With mBEEF, we obtain for CsKSe (F4̄3m) a volume of 45.4 Å³ per atom.